Within r²SCAN+rVV10, a free-standing (001) film of 6 cation layers cut from polar orthorhombic (Pca21) ZrO2 (polar axis c, with 1 × (3 O replaced by 2 N) on each face per 27 Å² cell, faces named by its polarization as cut) (remark: not checked against measurements; the film left that phase as it relaxed, and what it became depends on the search) is found to have a half the slab's total excess 2D stress along the 5.06 Å lattice vector (tensile positive) of -3.98 N/m, a half the slab's total excess 2D stress perpendicular to the 5.06 Å lattice vector (tensile positive) of -1.09 N/m and an absolute excess shear stress per surface along the 5.06 Å lattice vector of 3.90 N/m.